We ran DFT-PBEsol on HoPdBi (space group F-43m) and found that its near-Fermi-level density of states (DOS, window half-width ≈ 0.2 eV) is 2.625 states/eV per atom, its average Fermi velocity is 0.758 10⁵ m/s, its spin polarization near the Fermi level is -88.72 % and its maximum atom-resolved spin moment is 3.626 μ_B.
We ran PBEsol+DMFT on a cadmium-for-zinc substitution (Cd_Zn) (12-fold site) in cubic Zn3Ti3N (space group Fd-3m, No. 227) (1 in 12) and found that its highest long-lived on-site d-electron moment in the paramagnetic (PM) phase is 0.256 μ_B and its max. instantaneous d moment is 1.640 μ_B.
We ran DFT-PBEsol on monoclinic Sb2AsS2 (space group C2/m, No. 12) and found that its calculated electronic gap between occupied and empty levels is 0.065 eV.
We ran TASK on monoclinic MnSb4Se7 (space group C2/m, No. 12) (remark: not the ground state) and found that its maximum atom-resolved spin moment is 4.497 μ_B.
When a (100)-oriented surface of monoclinic PtCo2 (space group C2/m, No. 12) (7.7 Å film) is calculated with HSEsol, the net spin moment is 1.56 Bohr magnetons per atom.
When orthorhombic Al2Zn2FeMn3 (space group Fmmm, No. 69) is calculated with PBEsol+DMFT, the highest long-lived on-site d-electron moment in the paramagnetic (PM) phase is 2.877 μ_B and the max. instantaneous d moment is 3.177 μ_B.
When tetragonal AlGa4Ni (space group I4/mcm, No. 140) is calculated with DFT-r2SCAN, the unit-cell edge length a is 6.221 Å and the cell length c is 9.645 Å.
When the (001) surface of YbB12 (space group Fm-3m) (7.5 Å film) is calculated with TASK, the workfunction is 4.81 eV. Experimentally, YbB12 (phase not stated) has a work function of 4.2 eV (compact sample, effective value at 1900 K, thermionic emission).
We ran DFT-HSE06 on Y5PdIn4 (space group P4/mmm) (remark: doubtful: it includes the strain energy of another functional's geometry) and found that its formation energy from the elements is -0.69 eV atom⁻¹.
When rhombohedral Al2W3Ti3 (space group R32, No. 155) is calculated with DFT-HSE06, the near-Fermi-level density of states (DOS, window half-width ≈ 0.2 eV) is 0.683 states/eV per atom.
We ran rVV10 on the neutral sulfur vacancy (V_S) (site 10 of 10) in trigonal Pt2Sn2HfS10 (space group P3m1, No. 156) (45-atom cell) and found that its calculated electronic gap between occupied and empty levels is 0.000 eV.
When monoclinic In4BNP4 (space group Cm, No. 8) is calculated with DFT-PBEsol, the formation energy from the elements is -0.05 eV atom⁻¹.
When a (001)-oriented surface of orthorhombic barium triselenide (BaSe3) (space group Cmcm, No. 63) (5.8 Å film) is calculated with DFT-PBEsol, the CBM depth below vacuum is 4.02 eV.
When neutral helium in an interstitial position (He_i) in orthorhombic RhWNb14 (space group Cmmm, No. 65) (32-atom cell) is calculated with DFT-r2SCAN, the near-Fermi-level density of states (DOS, window half-width ≈ 0.4 eV) is 0.926 states/eV per atom.
We ran r2SCAN+rVV10 on the neutral oxygen vacancy (V_O) in rhombohedral CrTlC2O6 (space group R-3, No. 148) (30-atom cell) and found that its calculated maximum bandgap in the neighbourhood of the Fermi energy is 2.370 eV and its calculated electronic gap between occupied and empty levels is 2.370 eV.
We ran r2SCAN+D3(BJ)-ATM on a sheet of monoclinic TaSn2TiS8 (space group P2/m, No. 10) (2 layers) (remark: doubtful) and found that its workfunction is 5.81 eV.